Simulation summary

Al3 Mg7 (C2/m) by r²SCAN -> resistivity times mean free path along worst axis 12.8 ×10⁻¹⁶ Ω m²
B3 Ir1 V1 (Cmcm) by r²SCAN -> resistivity times mean free path along worst axis 31.8 ×10⁻¹⁶ Ω m²
Ag2 Ba8 Ga1 (Cm) by r²SCAN -> resistivity times mean free path along worst axis 91.3 ×10⁻¹⁶ Ω m², spin polarisation of current 35 %
Pt2RhAl (Fmmm) by r²SCAN -> resistivity times mean free path along worst axis 16.4 ×10⁻¹⁶ Ω m²
Mg5Ga2Sn (I4/mcm) by r²SCAN -> resistivity times mean free path along worst axis 16.7 ×10⁻¹⁶ Ω m²
Au3 Cr1 (I4/mmm) by r²SCAN -> resistivity times mean free path along worst axis 41.7 ×10⁻¹⁶ Ω m²
Pd1 Pt4 Y1 (P-6m2) by r²SCAN -> resistivity times mean free path along worst axis 14.4 ×10⁻¹⁶ Ω m²
Np2 Pa1 Rb3 Se6 (C2/m) by r2SCAN+rVV10 -> resistivity times mean free path along worst axis 196 ×10⁻¹⁶ Ω m², spin polarisation of current 100 %